With ωB97X-D3(BJ), we obtain for gaseous CoCp(C2Me2)⁻ (doublet, anion of: (2-butyne)(cyclopentadienyl)cobalt) a shortest Co-C distance (center to ligand) of 1.869 Å, a longest Co-C distance (center to ligand) of 2.169 Å and a C2Me2-Co-Cp angle of 180 degrees.